## ordered Sn0.25Si1.25Ge0.5C (space group P3m1, trigonal), phosphorus replacing germanium (P_{Ge}) (3-fold site), 12.5% P doping
DFT (r2SCAN) results
density of states N(E) averaged over approximately E_F ± 0.4 eV: 0.172 states/eV per atom

## spinel Co2CuS4
LAK results
density of states N(E) averaged over approximately E_F ± 0.4 eV: 0.443 states/eV per atom

## ordered HfMo0.5W0.5O5 (space group Cm, monoclinic), neutral vacant hafnium site (Va_{Hf}) (site 1 of 2), supercell of 28 atoms
DFT (r2SCAN) results
remark: doubtful: the average over energy may be far from the value at the Fermi level itself, and can even change the other way
density of states N(E) averaged over approximately E_F ± 0.4 eV: 0.026 states/eV per atom

## TaSiC2 (space group R3m, rhombohedral), neutral vacant tantalum site (Va_{Ta}), supercell of 28 atoms
DFT-PBEsol results
density of states N(E) averaged over approximately E_F ± 0.4 eV: 0.245 states/eV per atom

## In4AgNi3Co3Pd (space group Pm, monoclinic)
DFT (r2SCAN) results
density of states N(E) averaged over approximately E_F ± 0.4 eV: 0.631 states/eV per atom
near-E_F spin polarization: -32.50 %
highest spin magnetic moment among all atomic sites: 1.984 μ_B

## ordered Hf1.75Zr0.25CN (space group Fmm2, orthorhombic), neutral vacant hafnium site (Va_{Hf}) (site 4 of 5), supercell of 32 atoms
DFT-PBEsol results
density of states N(E) averaged over approximately E_F ± 0.4 eV: 0.163 states/eV per atom

## PdIrMn2 (space group C2/m, monoclinic), neutral vacant manganese site (Va_{Mn}), supercell of 32 atoms
DFT-PBEsol results
density of states N(E) averaged over approximately E_F ± 0.4 eV: 0.955 states/eV per atom
near-E_F spin polarization: -1.54 %
net magnetic moment of the simulation cell (spin only): 3.438 μ_B
highest spin magnetic moment among all atomic sites: 3.194 μ_B

## TaWSe4 (space group P-6m2), neutral Se vacancy (next to 3 Ta), 24-atom cell
PBE+D3(BJ) results
remark: doubtful
density of states N(E) averaged over approximately E_F ± 0.4 eV: 0.344 states/eV per atom

## Pd6SiGe2 (space group P-6, hexagonal)
DFT-PBE results
density of states N(E) averaged over approximately E_F ± 0.4 eV: 0.218 states/eV per atom

## lonsdaleite-type Sn
DFT-PBE results
density of states N(E) averaged over approximately E_F ± 0.4 eV: 0.113 states/eV per atom
highest phonon frequency at q = 0 for the cell used in the calculation: 180.1 1/cm

## Al4CuIr (space group R-3m, rhombohedral), platinum replacing iridium (Pt_{Ir}), 1 out of 4
DFT (r2SCAN) results
density of states N(E) averaged over approximately E_F ± 0.4 eV: 0.351 states/eV per atom

## LaB4C2 (space group P4/mmm, tetragonal), neutral vacant boron site (Va_{B}), supercell of 28 atoms
PW91 results
density of states N(E) averaged over approximately E_F ± 0.4 eV: 0.254 states/eV per atom